With PBEsol, we obtain for CsICl2 (space group R-3m) an electron band mass of 0.86 m₀.
Calculations on zinc-blende GaP (-0.8% biaxial strain in the (001) plane) with AM05 yield an electron band mass of 0.30 m₀. When unstrained GaP (zincblende, F-43m) is measured, the electron mass is 0.35 m_e.
With WC, we obtain for c-BAs (+1.2% biaxial strain in the (111) plane) an electron band mass of 0.30 m₀.
Calculations on alpha-B6O (-2% biaxial strain in the (0001) plane) with LAK yield an electron band mass of 0.32 m₀.
Calculations on ScAlN2 (space group P4/mmm) with GLLB-SC yield an electron band mass of 0.35 m₀.
With PBEsol, we obtain for Nb4Fe4SbAs3 (space group P-43m) an electron band mass of 0.29 m₀.
With r2SCAN+D4, we obtain for zinc-blende AlP (space group F-43m) (+2.4% uniaxial strain along [001]) an electron band mass of 0.33 m₀.
With rSCAN, we obtain for cubic BaCl2 an electron band mass of 0.96 m₀.
Calculations on zinc-blende GaAs (-3% biaxial strain in the (111) plane) with r2SCAN+rVV10 (remark: doubtful) yield an electron band mass of 0.07 m₀. As measured, unstrained GaAs (F-43m) has an electron mass of 0.07 m_e (band edge).
Calculations on 3C-SiC (+4.5% biaxial strain in the (110) plane, other dimensions held) with GLLB-SC yield an electron band mass of 0.31 m₀. As measured, unstrained SiC (zincblende, F-43m) has an electron mass of 0.31 m_e.
Calculations on SrCsCl3 (space group Pm-3m) (on the lattice of CsCdCl3) with r²SCAN yield an electron band mass of 0.53 m₀.
With TPSS, we obtain for Al3P2N (space group Imm2) an electron band mass of 0.35 m₀.